Q: What does r²SCAN give for FrKCl<sub>2</sub> (francium potassium chloride) (space group R-3m)?
A: The formation energy is -2.18 eV per atom.

Q: What does MS-PBEl give for GaAl<sub>3</sub>BAs<sub>5</sub> (space group R3m) (remark: doubtful: it includes the strain energy of another functional's geometry)?
A: The formation energy is -0.29 eV per atom.